Simulation summary

SrSeO4 (P21/c), (021) surface | DFT (r2SCAN) | surface energy per unit area: 0.45 J/m2
ilmenite-type SnMgO3(10-17) surface (R-3) | DFT (r2SCAN) | surface energy per unit area: 1.22 J/m2